Computed values

r2SCAN+U+rVV10 run on orthorhombic FeOBr [Pmmn, no. 59] finished: electron mass within layers = 1.8 m_e, electron density of states mass = 7.3 m_e, effective density of conduction states at 300 K = 5e+20 per cm³, distance to the next conduction band of its spin = 0.10 eV, hole mass = 0.83 m_e, hole mass within layers = 0.60 m_e
HSE run on Cu3AsO4 [I-42m] finished: calculated least direct gap = 0.56 eV, calculated band gap with spin-orbit coupling = 0.40 eV, calculated least direct gap with spin-orbit coupling = 0.49 eV
r2SCAN+U run on monoclinic VSnLi₄O₆ [C2, no. 5] finished: sizes of spin moments (with spin-orbit coupling, V) = 0.80 μB, net spin moment (with spin-orbit coupling) = 1.00 μB per formula unit
r²SCAN run on Cs4Hg2PbSn [Amm2] finished: energy of formation = -0.34 eV/atom
r²SCAN run on monoclinic Sc₆As₂TeSe₃ [C2/m, no. 12] finished: nearest neighbours (Sc–Se) = 2.65 Å, nearest neighbours (Sc–As) = 2.67 Å, nearest neighbours (Sc–Te) = 2.91 Å
r²SCAN run on hexagonal Al₂Zn₃Pd₃ [P-62m, no. 189] finished: reflectance (450 nm) = 57 %, reflectance (550 nm) = 61 %, reflectance (633 nm) = 62 %, reflectance (650 nm) = 62 %
r²SCAN run on Y3Ru2Rh [P4/mmm] finished: reflectance (450 nm) = 38 %, reflectance (550 nm) = 43 %, reflectance (633 nm) = 50 %, reflectance (650 nm) = 51 %
HSE run on cubic Nb₄Ba₃O₁₂ [Im-3m, no. 229] finished: calculated band gap = 0.00 eV
r²SCAN run on hexagonal AuSc₄C₂As [P-6m2, no. 187] finished: calculated band gap with spin-orbit coupling = 0.00 eV
r²SCAN run on monoclinic SnIrAs [P2₁/c, no. 14] finished: resistivity times mean free path along worst axis = 36.8 ×10⁻¹⁶ Ω m²
r2SCAN+rVV10 run on monoclinic BiSbI₆ [C2, no. 5] finished: hole density of states mass = 4.1 m_e, effective density of valence states at 300 K = 2.1e+20 per cm³, distance to the next valence band = 0.27 eV
r2SCAN+rVV10 run on tetragonal Sc₂Sr₂Sb₂S [I4/mmm, no. 139] finished: electrons per atom (filled shells, Sc 3d) = 2.0, band centre from the Fermi level (filled shells, Sc 3d) = -2.71 eV, electrons per atom (filled shells, Sb 5s) = 1.7, band centre from the Fermi level (filled shells, Sb 5s) = -9.83 eV, electrons per atom (filled shells, Sb 5p) = 4.5, band centre from the Fermi level (filled shells, Sb 5p) = -2.95 eV